First-principles data

## aqueous cleavage of the Si-O bond of Si(OH)2F-OH by F⁻ with NH4⁺, with 3 extra water molecules treated explicitly, 1 mol L⁻¹ preassembled etchant, via an associative pathway
ωB97M-V/SMD//B3LYP-D4 results
remark: this method missed its lab check; a structure keeps a stray imaginary mode
electronic energy of the second intermediate (adduct) relative to the isolated reactants: -20.8 kJ mol⁻¹